Calculated properties

Crystal, Symmetry, Case, Method, Remark, Result
CsI₆RbSn₂, P4/mmm, -, PET-OMat-S+D3(BJ) (machine-learned potential), -, K_0 18 GPa
FeNi₆Pd, P4/mmm, -, DFT (LDA), -, theoretical band gap E_g 0.00 eV
AlAs₆In₅, Cm, uniaxial strain ∥ [100]: -3%, DFT-r2SCAN, -, lattice parameter a 21.95 angstrom; cell parameter along the b axis 4.276 angstrom; lattice constant c 7.443 angstrom; theoretical density 5.373 g/cm^3; ⟨d_NN⟩ 2.561 angstrom; shortest In–neighbor distance in the first coordination shell 2.598 angstrom
S₄SeSn₅, Immm, ε_biax = +2% in the (001) plane, DFT (LDA), -, mean atomic volume 24.2 Å3/atom
1T-palladium diselenide, -, at 3 GPa, DFT-PBEsol, -, DOS near E_F (about ±0.2 eV) 0.409 states/eV per atom; average v_F 5.830 10⁵ m/s
Br₅ClRu₂, Amm2, uniaxial strain ∥ [100]: -0.5%, PBE+D3(BJ), -, lattice parameter a 5.765 angstrom; cell parameter along the b axis 11.10 angstrom; lattice constant c 6.328 angstrom; theoretical density 5.222 g/cm^3; ⟨d_NN⟩ 2.448 angstrom; shortest Br–neighbor distance in the first coordination shell 2.486 angstrom
S₂SeSn₄Te, -, "2D form, keeping the Ge₄S₂SeTe lattice", DFT-PBEsol, -, theoretical band gap E_g 0.85 eV
Ge₂SeTe, Cm, -, DFT-r2SCAN, -, mean atomic volume 26.0 Å3/atom
Co4GeSi, P-6m2, on the lattice of Pd4GeSi, DFT-r2SCAN, -, magnetic moment per atom 1.09 μB per atom
HfNb₂Si₄Ti, Pm, "+1.5% (100) biaxial strain, out-of-plane dimension fixed", DFT-PBEsol, -, DOS near E_F (about ±0.2 eV) 0.513 states/eV per atom; total energy per atom referenced to zero strain 8.084 meV atom⁻¹; mean biaxial stress (tension positive) 5.710 GPa
Cl₂Cs₄FH, Cmmm, -, WC, doubtful, average electron effective mass 0.83 m_e
tritungsten carbide (W₃C), Pnma, ε_biax = -1.6% in the (010) plane, MACE-MPA-0 (machine-learned potential), -, mean atomic volume 13.0 Å3/atom
AsMn₃Ni₃P₂, P-6, -, DFT-PBEsol, -, magnetic moment per atom 0.77 μB per atom
MnMoP₂, P-6m2, at 3 GPa, PET-OMat-S (machine-learned potential), -, mean atomic volume 13.3 Å3/atom
CoFe₄Mn₃, C2/m, uniaxial strain ∥ [100]: +1%, DFT-PBEsol, -, DOS near E_F (about ±0.2 eV) 0.979 states/eV per atom; spin polarization near the Fermi level 45.61 %; largest single-site spin moment (m_max) 2.381 μ_B; total energy per atom referenced to zero strain 1.021 meV atom⁻¹; axial stress under uniaxial loading (tensile positive) 3.078 GPa
HfO₈Zr₃, Pmm2, uniaxial strain ∥ [001]: +2.4%, DFT-PBEsol, -, total energy per atom referenced to zero strain 5.123 meV atom⁻¹; axial stress under uniaxial loading (tensile positive) 6.479 GPa